According to GGA-PBEsol, tetragonal (P42/nmc) Hf0.5Zr0.5O2:Ni with Ni at a cation-site fraction of 6.25% and compensating V_O at an O-site fraction of 3.12% (stress-free, Hf15Zr15Ni2O62 SQS supercell, one configuration) (remark: the same calculation in r2SCAN+rVV10 missed its lab check; the tetragonal cell is distorted, and is tetragonal only on average) has an ε_r^S (static, mean) of 34.8, a minimum principal value of the static relative permittivity tensor at fixed strain of 20.9, an intermediate principal static dielectric constant (strain-clamped) of 37.2 and a highest principal static relative permittivity at constant strain of 46.4.
At the LDA level, ZrO2:Sc (6.25 cat%) in the monoclinic P21/c phase with compensating V_O on 1.56% of sites (epitaxial constraint: polar phase (001), biaxial strain -3%, orientation of lowest energy for this phase, 1 SQS, Zr30Sc2O63) (remark: not checked against measurements) shows an ε_r^S (static, mean) of 18.0, an out-of-plane static dielectric constant (constant strain, long axis parallel to the film normal, twofold axis perpendicular to it) of 15.7, a one third of the trace of the optical dielectric tensor of 5.29, a minimum principal value of the static relative permittivity tensor at fixed strain of 15.6, an intermediate principal static dielectric constant (strain-clamped) of 18.7 and a highest principal static relative permittivity at constant strain of 19.8.
At the r²SCAN level, HfO2:Y (6.25 cat%) in the monoclinic P21/c phase with compensating V_O on 1.56% of sites (epitaxial constraint: polar phase (111), biaxial strain +1%, orientation of lowest energy for this phase, 1 SQS, Hf30Y2O63) (remark: not checked against measurements) shows an ε_r^S (static, mean) of 18.4, a clamped out-of-plane static dielectric constant, long axis tilted ~55° and 2-fold axis ~55° from the film normal, the normal lying within the obtuse angle of 19.6, a one third of the trace of the optical dielectric tensor of 4.64, a minimum principal value of the static relative permittivity tensor at fixed strain of 15.9, an intermediate principal static dielectric constant (strain-clamped) of 19.2 and a highest principal static relative permittivity at constant strain of 20.2.
According to LDA, Hf0.5Zr0.5O2 (Pca2₁) ((001) thin film under -1% biaxial strain, one quasirandom Hf16Zr16O64 supercell) (remark: not checked against measurements) has an ε_r^S (static, mean) of 22.0, an out-of-plane static dielectric constant at fixed strain of 22.6, a one third of the trace of the optical dielectric tensor of 5.33, a clamped static relative permittivity along a (long axis) of 19.4, a static dielectric tensor component ε_22 at constant strain of 23.9 and a polar-axis (c) static dielectric constant, strain-clamped of 22.6.
At the LDA level, anatase TiO2:In,W (2 In and 1 W at Ti sites, 8-formula-unit cell) (space group P1, lowest-energy configuration sampled, fully relaxed at zero pressure, a ≤ b in the parent anatase frame, single domain, strain held fixed, 0 K) (remark: the same calculation in r2SCAN+rVV10 missed its lab check; the cell is polar, so this may be a frozen ferroelectric's response) shows a mean zero-frequency dielectric permittivity ε(0) of 43.2, a zero-frequency relative permittivity along a of 50.5, a total (electronic + ionic) dielectric constant along b of 60.2 and a static relative permittivity along the c axis of 18.9.
According to r2SCAN+rVV10, ZrO2:Ti (6.25 cat%) in the monoclinic P21/c phase (epitaxial constraint: polar phase (001), biaxial strain +3%, orientation of lowest energy for this phase, 1 SQS, Zr30Ti2O64) (remark: not checked against measurements) has an ε_r^S (static, mean) of 21.5, an out-of-plane static dielectric constant at constant strain, long and twofold axes lying in the film plane of 24.4, a one third of the trace of the optical dielectric tensor of 4.96, a minimum principal value of the static relative permittivity tensor at fixed strain of 17.4, an intermediate principal static dielectric constant (strain-clamped) of 22.5 and a highest principal static relative permittivity at constant strain of 24.7.
According to GGA-PBEsol, tetragonal (P42/nmc) HfO2:In with In at a cation-site fraction of 6.25% and compensating V_O at an O-site fraction of 1.56% (epitaxial constraint: polar phase (111), biaxial strain +2%, orientation of lowest energy for this phase, 1 SQS, Hf30In2O63) (remark: the same calculation in r2SCAN+rVV10 missed its lab check; the tetragonal cell is distorted, and is tetragonal only on average) has an ε_r^S (static, mean) of 32.7, a static relative permittivity perpendicular to the film plane, strain held fixed, 4-fold axis inclined about 55° to the normal of 28.8, a minimum principal value of the static relative permittivity tensor at fixed strain of 20.3, an intermediate principal static dielectric constant (strain-clamped) of 34.5 and a highest principal static relative permittivity at constant strain of 43.3.
According to GGA-PBEsol, TiO2 in the anatase structure ((112) film coherently strained by -3% in plane, C2/c, undistorted anatase frame with a ≤ b, monodomain at 0 K and fixed strain) (remark: the same calculation in r2SCAN+rVV10 missed its lab check) has a mean zero-frequency dielectric permittivity ε(0) of 46.4, a static dielectric constant ε_s normal to the film plane of 62.4, a zero-frequency relative permittivity along a of 55.4, a total (electronic + ionic) dielectric constant along b of 55.4 and a static relative permittivity along the c axis of 28.5.
At the r²SCAN level, polar orthorhombic (Pca21) HfO2 with Si on 6.25% of the cation sites ((001) thin film under -3% biaxial strain, one quasirandom Hf30Si2O64 supercell) (remark: not checked against measurements) shows an ε_r^S (static, mean) of 20.4, an out-of-plane static dielectric constant at fixed strain of 23.1, a one third of the trace of the optical dielectric tensor of 4.66, a clamped static relative permittivity along a (long axis) of 18.1, a static dielectric tensor component ε_22 at constant strain of 19.9 and a polar-axis (c) static dielectric constant, strain-clamped of 23.1.
At the r²SCAN level, tetragonal (P42/nmc) Hf0.5Zr0.5O2:Ga with Ga at a cation-site fraction of 12.5% and compensating V_O at an O-site fraction of 3.12% (epitaxial constraint: polar phase (001), biaxial strain +2%, orientation of lowest energy for this phase, 1 SQS, Hf14Zr14Ga4O62) (remark: the same calculation in r2SCAN+rVV10 missed its lab check; the tetragonal cell is distorted, and is tetragonal only on average) shows an ε_r^S (static, mean) of 27.1, a static relative permittivity perpendicular to the film plane, strain held fixed, 4-fold axis lying in the plane of 28.5, a minimum principal value of the static relative permittivity tensor at fixed strain of 19.0, an intermediate principal static dielectric constant (strain-clamped) of 27.9 and a highest principal static relative permittivity at constant strain of 34.3.
At the LDA level, monoclinic (P21/c) ZrO2 with La on 6.25% and Al on 6.25% of cation sites and compensating vacancies on 3.12% of O sites (stress-free, Zr28La2Al2O62 SQS supercell, one configuration) shows an ε_r^S (static, mean) of 19.9, a minimum principal value of the static relative permittivity tensor at fixed strain of 17.2, an intermediate principal static dielectric constant (strain-clamped) of 20.4 and a highest principal static relative permittivity at constant strain of 22.2.
At the LDA level, perovskite (SrTiO3)_4 containing 1 Sr-site La and 1 Ti-site Al (most stable arrangement found, (001)-oriented film, +3% in-plane biaxial strain, P1 symmetry, pseudocubic a ≤ b, monodomain, clamped-cell response at 0 K) (remark: the same calculation in r2SCAN+rVV10 missed its lab check; for one orientation of the dopants; the cell is polar, so this may be a frozen ferroelectric's response; omits the quantum motion that keeps real SrTiO3 non-polar) shows a mean zero-frequency dielectric permittivity ε(0) of 83.0, a static dielectric constant ε_s normal to the film plane of 43.6, a zero-frequency relative permittivity along a of 90.1, a total (electronic + ionic) dielectric constant along b of 115 and a static relative permittivity along the c axis of 43.6.
At the r²SCAN level, tetragonal (P42/nmc) ZrO2 with Ga on 6.25% of the cation sites and compensating vacancies on 1.56% of the O sites (clamped to the polar phase's (001) plane at -2% biaxial strain, in its own lowest orientation, one quasi-random Zr30Ga2O63 cell) (remark: the same calculation in r2SCAN+rVV10 missed its lab check) shows an ε_r^S (static, mean) of 37.3, a static relative permittivity perpendicular to the film plane, strain held fixed, 4-fold axis lying in the plane of 49.1, a minimum principal value of the static relative permittivity tensor at fixed strain of 19.1, an intermediate principal static dielectric constant (strain-clamped) of 43.7 and a highest principal static relative permittivity at constant strain of 49.2.
At the r²SCAN level, tetragonal (P42/nmc) HfO2:Sc with Sc at a cation-site fraction of 6.25% and compensating V_O at an O-site fraction of 1.56% (epitaxial constraint: polar phase (111), biaxial strain +3%, orientation of lowest energy for this phase, 1 SQS, Hf30Sc2O63) (remark: the same calculation in r2SCAN+rVV10 missed its lab check; the tetragonal cell is distorted, and is tetragonal only on average) shows an ε_r^S (static, mean) of 27.5, a static relative permittivity perpendicular to the film plane, strain held fixed, 4-fold axis inclined about 55° to the normal of 22.3, a minimum principal value of the static relative permittivity tensor at fixed strain of 18.0, an intermediate principal static dielectric constant (strain-clamped) of 24.4 and a highest principal static relative permittivity at constant strain of 40.1.
At the r2SCAN+rVV10 level, tetragonal (P42/nmc) ZrO2 with Tb on 6.25% of the cation sites and compensating vacancies on 1.56% of the O sites (stress-free, one quasi-random Zr30Tb2O63 cell) (remark: this method missed its lab check) shows an ε_r^S (static, mean) of 41.4, a minimum principal value of the static relative permittivity tensor at fixed strain of 21.0, an intermediate principal static dielectric constant (strain-clamped) of 51.1 and a highest principal static relative permittivity at constant strain of 52.0.
At the GGA-PBEsol level, a rutile (110) TiO2/HfO2 SL (1 and 3 cation planes in turn, stress-free, space group Pm, the ideal rutile cell's axes a ≤ b, single domain at 0 K and fixed strain) (remark: the same calculation in r2SCAN+rVV10 missed its lab check; the cell is polar, so this may be a frozen ferroelectric's response; undoped rutile TiO2 comes out much too soft) shows a mean zero-frequency dielectric permittivity ε(0) of 31.3, a static ε_r normal to the layers of 32.3, a zero-frequency relative permittivity along a of 31.2, a total (electronic + ionic) dielectric constant along b of 31.2 and a static relative permittivity along the c axis of 31.6.